DFT results

Mg on Ga's site near the interface of Si3N4 on the polar faces of Al0.25Ga0.75N, 3.1 Å into the Al0.25Ga0.75N from interface 1, the metal face, (0001), of Al0.25Ga0.75N against Si3N4 by r2SCAN (remark: one site in one model; shallow levels aren't counted) -> equilibrium defect charge state across the full band gap of Al0.25Ga0.75N -1 e